{"formula": "Al3Os2", "sg": "I4/mmm", "case": "O at a vacancy of Os near Os on Al's site, replacing one 2a Al atom", "xc": "PBEsol + defect scattering theory", "remark": "not checked against measurements; spin-orbit coupling would change it; it's magnetic in only some functionals", "direction-averaged residual resistivity per atomic percent in the dilute limit [μΩ cm per at.%]": 93.9}